crystal  symmetry  system  method  result
Zr2Pd3NiAl2  P3m1, No. 156  (11-20) face, 4.2-Å-thick slab  DFT (r2SCAN)  average nearest-neighbor distance ⟨d_NN⟩ 2.508 Å; film thickness t from the outermost nuclear positions 2.385 Å; minimum distance between any two atoms 2.390 Å
In3GaSe3S  R3m, No. 160  neutral Se vacancy (V_Se) (site 3 of 3), 32-atom simulation cell  HSE06+D3(BJ)  computed largest spacing between adjacent energy levels near the Fermi level 0.965 eV; computed energy separation between the highest filled and lowest empty states 0.965 eV
Ga8Sn  I4/mmm, No. 139  (110) face, 12.3-Å-thick slab  DFT (LDA)  computed band gap 0.00 eV
Sr4Pb4SiGe3  Pm, No. 6  -  DFT (r2SCAN)  DOS near E_F (about ±0.4 eV) 0.501 states/eV per atom; energy of mixing ΔE_mix (reference states: SrPbSi and SrPbGe, both in space group Pnma) 0.046 meV per atom
Ga7N2P3As2  P1, No. 1  O atom occupying a N lattice site (O_N) (site 2 of 2), on 1 of 4 sublattice sites  DFT (PBEsol)  substitution energy -1.81 eV
LaCoPdP2  P4/nmm, No. 129  (110) face, 6.2-Å-thick slab  HSE12  DOS near E_F (about ±0.2 eV) 0.323 states/eV per atom
Sr4YSe5  I4/m  -  SCAN  DOS near E_F (about ±0.4 eV) 0.264 states/eV per atom
Ca2Pt3CuGa4  P-4m2, No. 115  neutral Ca on the Pt site (Ca_Pt) (4-fold site), vs. pure elements, 30 atoms/cell  r²SCAN+D3(BJ)  formation enthalpy 2.58 eV